When Ni3Ge2Si (space group P2_1/c, No. 14) is calculated with DFT (r2SCAN), the bulk modulus B0 is 159 GPa.
We ran DFT (r2SCAN) on the Ca23HgSn4O32(001) surface (space group Cmmm, No. 65) and found that its surface energy is 0.80 J m⁻².
When CsSc3Te4 (space group P-3m1) is calculated with r²SCAN+rVV10, the average volume per atom is 30.5 Å3/atom.
We ran r²SCAN+U ΔSCF, scaled to measurement on δ′-SrSiO3 and found that its predicted lowest Ce³⁺ 4f → 5d excitation energy is 3.78 eV.
When Ag2UW2O10 (space group Pnma, No. 62) is calculated with DFT (r2SCAN), the net magnetic moment μ is 0.00 μ_B/atom.
When the Sc2Hf4Re9Al3(0001) surface (space group R-3m, No. 166) is calculated with DFT (r2SCAN), the surface energy is 2.32 J m⁻².
We ran DFT (r2SCAN) on Na7Y2(P3O10)(P2O7)2 (space group P2/c, No. 13) and found that its crystallographic density Dx is 2.95 g cm⁻³, its ΔE vs. competing phases is 9 meV atom⁻¹ and its cohesive energy Ec is 5.36 eV per atom.
When CaLa2Ga (space group P4/mmm, No. 123) is calculated with DFT (r2SCAN), the net magnetic moment μ is 0.00 μ_B/atom.